DFT results

| Formula | Symmetry | Case | Functional | Remark | Result |
|---|---|---|---|---|---|
| YSc$_{2}$N$_{3}$ | C2/m | $\mathrm{Si_{N}}$ defect (site 1 of 2), 1 in 15 | MS2 | doubtful | net spin moment of the cell 0.076 μB; largest spin moment on one atom 0.011 μB |
| YSc$_{4}$AlGaN$_{7}$ | Cm | - | GGA-PBEsol | - | density 4.948 g/cm³; mean distance to the nearest neighbour 2.128 Å; lattice constant a 10.51 Å; lattice constant b 3.176 Å; lattice constant c 9.360 Å; β of the conventional cell 95.12 ° |